Simulation summary

[r2SCAN meta-GGA] Ca3Au2Ga4 (C2/m), (20-1) surface, ending in half a plane of Ca over Au: surface energy σ = 1.03 J/m²